Task: estimate the CCSD(T)//ωB97X-D3(BJ) result for the gas-phase ion-pair formation e⁻ + Te(SiMe3)F → Te(SiMe3)⁺ + F⁻ + e⁻ (remark: not checked against measurements).
Answer: thermochemical threshold at 0 K 8.04 eV

Task: estimate the PBE0-D3(BJ)//ωB97X-D3(BJ) result for dissociative ionization of gaseous Rh(SiH3)(CO)4 to Rh(SiH3)(CO)3⁺ + CO + 2e⁻ by electron impact (remark: not checked against measurements).
Answer: thermochemical threshold at 0 K 9.07 eV

Task: estimate the r²SCAN-D4//ωB97X-D3(BJ) result for the gas-phase dissociative electron attachment e⁻ + RuCpH → RuCp + H⁻ (remark: not checked against measurements).
Answer: thermochemical threshold at 0 K 2.57 eV

Task: estimate the PBE0-D3(BJ)//ωB97X-D3(BJ) result for the gas-phase dissociative electron attachment e⁻ + SnH2Cl2 → SnHCl2 + H⁻ (remark: not checked against measurements).
Answer: thermochemical threshold at 0 K 2.32 eV

Q: What does B2GP-PLYP-D3(BJ)//ωB97X-D3(BJ) give for dissociative ionization of gas-phase HfF4(NH3) by electron impact to give HfF3(NH3)⁺ + F + 2e⁻ (remark: not checked against measurements)?
A: The thermochemical threshold at 0 K is 12.87 eV.

Task: estimate the r²SCAN-D4//ωB97X-D3(BJ) result for the gas-phase DEA reaction SiFClBr + e⁻ → SiFCl + Br⁻ (remark: not checked against measurements).
Answer: thermochemical threshold at 0 K -0.92 eV

Task: estimate the PBE0-D3(BJ)//ωB97X-D3(BJ) result for the gas-phase EI fragmentation pathway PH2(NCO) + e⁻ → PH(NCO) + H⁺ + 2e⁻ (remark: not checked against measurements).
Answer: thermochemical threshold at 0 K 16.72 eV

Q: What does CCSD(T)//ωB97X-D3(BJ) give for the gas-phase dissociative ionization e⁻ + Te2 → Te⁺ + Te + 2 e⁻ (parent molecule: ditellurium) (remark: not checked against measurements)?
A: The thermochemical threshold at 0 K is 11.10 eV.